DFT results

Within GGA-PBEsol, tetragonal W$_{2}$Ni$_{2}$Si$_{3}$Ge [P4mm, no. 99] is found to have a DOS within ~0.2 eV of E$_{F}$ of 0.745 states/eV per atom.

Within OFR2, tetragonal Sb$_{2}$GaP$_{2}$As [I4mm, no. 107] is found to have a DOS within ~0.2 eV of E$_{F}$ of 0.256 states/eV per atom.

Within r²SCAN, Y2O [P-3m1] is found to have a DOS within ~0.2 eV of E$_{F}$ of 0.986 states/eV per atom, an average band velocity magnitude at E$_{F}$ of 2.943 10⁵ m/s, an isotropic shear modulus μ (Hill approximation) of 38.69 GPa, a Hill-averaged Young's modulus of 100.8 GPa, an elastic stiffness c11 of 167.2 GPa and an elastic stiffness c12 of 41.41 GPa.

orthorhombic Ir$_{4}$RuSi$_{5}$ [Cmmm, no. 65] was studied in LDA (VWN), where its DOS within ~0.2 eV of E$_{F}$ equals 0.343 states/eV per atom.